DFT results

At the a calculation of effective masses (r2SCAN on HSE06's structure, without spin-orbit coupling) level, beta-SnS (Cmcm, No. 63) shows a minimum eigenvalue of the hole effective-mass tensor of 0.07 m₀, a largest principal effective mass of holes of 0.75 m₀, a separation ΔE between the top valence band and the next lower band at the hole band edge of 1.66 eV, a smallest vertical gap to the next band up among states near the conduction band edge of 2.64 eV, a smallest separation ΔE_min to the next band for near-edge hole states of 1.29 eV and a r2SCAN mean effective mass m* of the heavier carrier type of 0.25 m₀. Experimentally, SnS (orthorhombic, Pnma) has a hole mass of 0.95 m_e (density-of-states).
According to a calculation of effective masses (r2SCAN on HSE06's structure, without spin-orbit coupling), Ag4P2S7 (C2/c) has a minimum eigenvalue of the hole effective-mass tensor of 0.62 m₀, a largest principal effective mass of holes of 7.43 m₀, a separation ΔE between the top valence band and the next lower band at the hole band edge of 0.11 eV, a smallest vertical gap to the next band up among states near the conduction band edge of 0.15 eV, a smallest separation ΔE_min to the next band for near-edge hole states of 0.00 eV and an absolute CBM offset between spin channels of 0.00 eV.
According to a calculation of effective masses (r2SCAN on HSE06's structure, without spin-orbit coupling), MgSb2O6 (P312) has a minimum eigenvalue of the hole effective-mass tensor of 1.10 m₀, a largest principal effective mass of holes of 14.79 m₀, a separation ΔE between the top valence band and the next lower band at the hole band edge of 0.65 eV, a smallest vertical gap to the next band up among states near the conduction band edge of 5.00 eV and a smallest separation ΔE_min to the next band for near-edge hole states of 0.00 eV.
At the a calculation of effective masses (r2SCAN on HSE06's structure, without spin-orbit coupling) level, Cs2Al2As2O7 (P-3m1) shows a minimum eigenvalue of the hole effective-mass tensor of 5.73 m₀, a separation ΔE between the top valence band and the next lower band at the hole band edge of 0.04 eV, a smallest vertical gap to the next band up among states near the conduction band edge of 0.84 eV and a smallest separation ΔE_min to the next band for near-edge hole states of 0.00 eV.
According to a calculation of effective masses (r2SCAN on HSE06's structure, without spin-orbit coupling), CdAs2O6 (P-31m) has a minimum eigenvalue of the hole effective-mass tensor of 2.16 m₀, a largest principal effective mass of holes of 2.24 m₀, a separation ΔE between the top valence band and the next lower band at the hole band edge of 0.28 eV, a smallest vertical gap to the next band up among states near the conduction band edge of 3.04 eV and a smallest separation ΔE_min to the next band for near-edge hole states of 0.00 eV.
At the a calculation of effective masses (r2SCAN on HSE06's structure, without spin-orbit coupling) level, CdSbS2Cl (Pnma) shows a minimum eigenvalue of the hole effective-mass tensor of 2.08 m₀, a largest principal effective mass of holes of 3.35 m₀, a separation ΔE between the top valence band and the next lower band at the hole band edge of 0.08 eV, a smallest vertical gap to the next band up among states near the conduction band edge of 0.00 eV, a smallest separation ΔE_min to the next band for near-edge hole states of 0.00 eV and an absolute CBM offset between spin channels of 0.00 eV.
According to a calculation of effective masses (r2SCAN on HSE06's structure, without spin-orbit coupling), chalcopyrite CdSiAs2 has a minimum eigenvalue of the hole effective-mass tensor of 0.18 m₀, a largest principal effective mass of holes of 0.46 m₀, a separation ΔE between the top valence band and the next lower band at the hole band edge of 0.27 eV, a smallest vertical gap to the next band up among states near the conduction band edge of 0.32 eV, a smallest separation ΔE_min to the next band for near-edge hole states of 0.20 eV and a r2SCAN mean effective mass m* of the heavier carrier type of 0.30 m₀.
At the r2SCAN+D4 level, MoO3-II shows a minimum eigenvalue of the hole effective-mass tensor of 0.92 m₀, a separation ΔE between the top valence band and the next lower band at the hole band edge of 0.00 eV and an average in-plane hole effective mass of 1.21 m₀.
At the a calculation of effective masses (r2SCAN on HSE06+D3's structure, without spin-orbit coupling) level, HfSnTe4 (Cmc21) shows a minimum eigenvalue of the hole effective-mass tensor of 0.25 m₀, a largest principal effective mass of holes of 0.74 m₀, a separation ΔE between the top valence band and the next lower band at the hole band edge of 0.61 eV, a smallest vertical gap to the next band up among states near the conduction band edge of 0.00 eV and a smallest separation ΔE_min to the next band for near-edge hole states of 0.46 eV.
At the a calculation of effective masses (r2SCAN on HSE06's structure, without spin-orbit coupling) level, spinel CdAl2O4 (Fd-3m) shows a minimum eigenvalue of the hole effective-mass tensor of 1.53 m₀, a largest principal effective mass of holes of 1.53 m₀, a separation ΔE between the top valence band and the next lower band at the hole band edge of 0.07 eV, a smallest vertical gap to the next band up among states near the conduction band edge of 4.02 eV and a smallest separation ΔE_min to the next band for near-edge hole states of 0.00 eV.
At the DFT-r2SCAN level, Cd3AsSeCl (Cm, No. 8) shows a minimum eigenvalue of the hole effective-mass tensor of 0.17 m₀, a largest principal effective mass of holes of 4.70 m₀, a valence-band DOS effective mass of 1.10 m₀, a separation ΔE between the top valence band and the next lower band at the hole band edge of 0.90 eV, a smallest separation ΔE_min to the next band for near-edge hole states of 0.53 eV and an energy separation between the VBM and the opposite-spin valence band edge of 0.00 eV.
According to a calculation of effective masses (r2SCAN on HSE06's structure, without spin-orbit coupling), LaTiO2N (Ima2) has a minimum eigenvalue of the hole effective-mass tensor of 0.34 m₀, a largest principal effective mass of holes of 22.84 m₀, a separation ΔE between the top valence band and the next lower band at the hole band edge of 0.98 eV, a smallest vertical gap to the next band up among states near the conduction band edge of 0.04 eV, a smallest separation ΔE_min to the next band for near-edge hole states of 0.67 eV and a r2SCAN mean effective mass m* of the heavier carrier type of 0.96 m₀.
At the a calculation of effective masses (r2SCAN on HSE06+D3's structure, without spin-orbit coupling) level, BaYAgTe3 (Cmcm, No. 63) shows a minimum eigenvalue of the hole effective-mass tensor of 0.22 m₀, a largest principal effective mass of holes of 0.65 m₀, a separation ΔE between the top valence band and the next lower band at the hole band edge of 0.10 eV, a smallest vertical gap to the next band up among states near the conduction band edge of 0.21 eV, a smallest separation ΔE_min to the next band for near-edge hole states of 0.04 eV and a r2SCAN mean effective mass m* of the heavier carrier type of 0.61 m₀.
According to a calculation of effective masses (r2SCAN on HSE06's structure, without spin-orbit coupling), CdGa2SiN4 (I-42m, No. 121) has a minimum eigenvalue of the hole effective-mass tensor of 1.17 m₀, a largest principal effective mass of holes of 1.63 m₀, a separation ΔE between the top valence band and the next lower band at the hole band edge of 1.35 eV, a smallest vertical gap to the next band up among states near the conduction band edge of 1.37 eV and a smallest separation ΔE_min to the next band for near-edge hole states of 1.10 eV.
At the a calculation of effective masses (r2SCAN on HSE06+D3's structure, without spin-orbit coupling) level, SbSeBr (Pnma, No. 62) shows a minimum eigenvalue of the hole effective-mass tensor of 0.46 m₀, a largest principal effective mass of holes of 1.11 m₀, a separation ΔE between the top valence band and the next lower band at the hole band edge of 0.54 eV, a smallest vertical gap to the next band up among states near the conduction band edge of 0.00 eV, a smallest separation ΔE_min to the next band for near-edge hole states of 0.42 eV and a limited DOS mass of electrons calculated with r2SCAN of 0.97 m₀.
According to a calculation of effective masses (r2SCAN on HSE06+D3's structure, without spin-orbit coupling), CuTe2I (P21/c) has a minimum eigenvalue of the hole effective-mass tensor of 0.93 m₀, a largest principal effective mass of holes of 2.08 m₀, a separation ΔE between the top valence band and the next lower band at the hole band edge of 0.25 eV, a smallest vertical gap to the next band up among states near the conduction band edge of 0.02 eV and a smallest separation ΔE_min to the next band for near-edge hole states of 0.00 eV.
At the a calculation of effective masses (r2SCAN on HSE06's structure, without spin-orbit coupling) level, CuInSi2As4 (I-4, No. 82) shows a minimum eigenvalue of the hole effective-mass tensor of 0.30 m₀, a largest principal effective mass of holes of 0.49 m₀, a separation ΔE between the top valence band and the next lower band at the hole band edge of 0.16 eV, a smallest vertical gap to the next band up among states near the conduction band edge of 0.22 eV, a smallest separation ΔE_min to the next band for near-edge hole states of 0.09 eV and an absolute CBM offset between spin channels of 0.00 eV.
According to a calculation of effective masses (r2SCAN on HSE06's structure, without spin-orbit coupling), GaBN2 (I-42d) has a minimum eigenvalue of the hole effective-mass tensor of 0.82 m₀, a largest principal effective mass of holes of 0.91 m₀, a separation ΔE between the top valence band and the next lower band at the hole band edge of 0.11 eV, a smallest vertical gap to the next band up among states near the conduction band edge of 1.03 eV and a smallest separation ΔE_min to the next band for near-edge hole states of 0.04 eV.
At the a calculation of effective masses (r2SCAN on HSE06's structure, without spin-orbit coupling) level, ZnCN2 (I-42d, No. 122) shows a minimum eigenvalue of the hole effective-mass tensor of 1.12 m₀, a largest principal effective mass of holes of 4.95 m₀, a separation ΔE between the top valence band and the next lower band at the hole band edge of 0.30 eV, a minimum vertical separation between the two lowest conduction bands near the CBM (r2SCAN) of 0.95 eV and a smallest separation ΔE_min to the next band for near-edge hole states of 0.02 eV.
At the a calculation of effective masses (r2SCAN on HSE06+D3's structure, without spin-orbit coupling) level, ZrCl2 (P63/mmc, No. 194) shows a minimum eigenvalue of the hole effective-mass tensor of 0.48 m₀, a largest principal effective mass of holes of 6.29 m₀, a valence-band DOS effective mass of 1.66 m₀, a separation ΔE between the top valence band and the next lower band at the hole band edge of 0.08 eV and a smallest separation ΔE_min to the next band for near-edge hole states of 0.00 eV.
According to r2SCAN+D4, ordered ScOI0.5Cl0.5 (Pmm2, No. 25) has a minimum eigenvalue of the hole effective-mass tensor of 0.21 m₀, a separation ΔE between the top valence band and the next lower band at the hole band edge of 1.87 eV and an average in-plane hole effective mass of 0.39 m₀.
According to a calculation of effective masses (r2SCAN on HSE06's structure, without spin-orbit coupling), Sr2SeS (R-3m) has a minimum eigenvalue of the hole effective-mass tensor of 0.84 m₀, a largest principal effective mass of holes of 1.06 m₀, a separation ΔE between the top valence band and the next lower band at the hole band edge of 0.00 eV, a minimum vertical separation between the two lowest conduction bands near the CBM (r2SCAN) of 2.53 eV, a smallest separation ΔE_min to the next band for near-edge hole states of 0.00 eV and an absolute CBM offset between spin channels of 0.00 eV.
At the a calculation of effective masses (r2SCAN on HSE06+D3's structure, without spin-orbit coupling) level, CuSbSe2 (Pnma, No. 62) shows a minimum eigenvalue of the hole effective-mass tensor of 0.29 m₀, a largest principal effective mass of holes of 0.62 m₀, a separation ΔE between the top valence band and the next lower band at the hole band edge of 0.76 eV, a smallest vertical gap to the next band up among states near the conduction band edge of 0.08 eV and a smallest separation ΔE_min to the next band for near-edge hole states of 0.44 eV.
According to a calculation of effective masses (r2SCAN on HSE06's structure, without spin-orbit coupling), MgSc2S4 (Imma, No. 74) has a minimum eigenvalue of the hole effective-mass tensor of 0.61 m₀, a largest principal effective mass of holes of 1.92 m₀, a separation ΔE between the top valence band and the next lower band at the hole band edge of 0.08 eV, a smallest vertical gap to the next band up among states near the conduction band edge of 0.02 eV, a smallest separation ΔE_min to the next band for near-edge hole states of 0.02 eV and a r2SCAN mean effective mass m* of the heavier carrier type of 0.96 m₀.